Compound  Space group  Method  Result
NiAu₂CuIn₂  P3m1  PBEsol  unit cell dimension a 4.486 angstrom; unit-cell parameter c 5.585 angstrom; crystal density 12.73 g/cm3; average nearest-neighbor distance 2.639 angstrom
WTiSn₂Se₈  C2/m  OFR2  N(E) within ~0.4 eV of EF 0.490 states/eV per atom